Calculated properties

| Formula | Symmetry | Theory | Calculated energy band gap [eV] |
|---|---|---|---|
| Ni6RhZn | P4/mmm | r²SCAN | 0.00 |
| Ce3Pa2PuP6 | C2/m | r²SCAN | 0.00 |
| SrIrPdGaSn | P4/nmm | HSE | 0.00 |
| KCeS₂ | R3̄m | GW (G₀W₀@HSE06) | 2.06 |
| CoPt₂S₄ | Imma | HSE | 0.00 |
| Cs2Pt3S4 | Fmmm | HSE | 2.61 |
| osmium tetracarbonyl dichloride | P4₂/mnm | HSE | 3.69 |
| Y₅RhS₄ | I4/mmm | HSE | 0.00 |